When HfCl4 adsorbed on a full inhibitor layer of thiophene (bound by thiophene → C4H3S* + ½ H2; 4.7 per nm²) on pristine Cu(111) (1.48 nm² supercell) is calculated with transition-state theory on optB88-vdW//r2SCAN+rVV10 (remark: not checked against measurements; with estimated vibrations), the Arrhenius activation energy E_a,des for desorption of the intact molecule, T = 250 °C is 0.44 eV, the common logarithm of k_des in s⁻¹ for the molecularly adsorbed species leaving intact at 150 °C is 11.6 and the common logarithm of k_des in s⁻¹ for the molecularly adsorbed species leaving intact at 250 °C is 12.6. We ran transition-state theory on optB88-vdW//r2SCAN+rVV10 on TaCl5 adsorbed on a full inhibitor layer of aniline (bound by aniline → C6H6N* + ½ H2; 2.7 per nm²) on pristine W(110) (1.48 nm² supercell) (remark: not checked against measurements; with estimated vibrations) and found that its Arrhenius activation energy E_a,des for desorption of the intact molecule, T = 400 °C is 1.09 eV, its common logarithm of k_des in s⁻¹ for the molecularly adsorbed species leaving intact at 250 °C is 7.3, its common logarithm of k_des in s⁻¹ for the molecularly adsorbed species leaving intact at 400 °C is 9.6 and its common logarithm of k_des in s⁻¹ for the molecularly adsorbed species leaving intact at 550 °C is 11.1. We ran transition-state theory on r2SCAN+rVV10 on bis(ethylcyclopentadienyl)ruthenium adsorbed on a full inhibitor layer of aniline (bound by aniline + OH* → C6H6N* + H2O; 4.9 per nm²) on hydroxylated wurtzite ZnO(0001) (5.6 bridging OH/nm²) (1.44 nm² supercell) (remark: not checked against measurements; the polar slab has an unscreened field; with estimated vibrations) and found that its Arrhenius activation energy E_a,des for desorption of the intact molecule, T = 250 °C is 0.67 eV, its log10 of the attempt frequency for molecular desorption in s⁻¹ at 250 °C is 18.2, its common logarithm of k_des in s⁻¹ for the molecularly adsorbed species leaving intact at 150 °C is 10.3, its common logarithm of k_des in s⁻¹ for the molecularly adsorbed species leaving intact at 250 °C is 11.8 and its common logarithm of k_des in s⁻¹ for the molecularly adsorbed species leaving intact at 350 °C is 12.8. When ZrCl4 adsorbed on a full inhibitor layer of (dimethylamino)trimethylsilane (bound by SiMe3(NMe2) + H* → SiC3H9* + C2H7N; 2.5 per nm²) on amorphous HfO2 with 6.7 OH per nm² (1.19 nm² cell) is calculated with transition-state theory on optB88-vdW//r2SCAN+rVV10 (remark: not checked against measurements; one patch of a glass that a learned potential made; with estimated vibrations), the Arrhenius activation energy E_a,des for desorption of the intact molecule, T = 250 °C is 1.11 eV, the common logarithm of k_des in s⁻¹ for the molecularly adsorbed species leaving intact at 150 °C is 5.8, the common logarithm of k_des in s⁻¹ for the molecularly adsorbed species leaving intact at 250 °C is 8.3 and the common logarithm of k_des in s⁻¹ for the molecularly adsorbed species leaving intact at 350 °C is 10.0.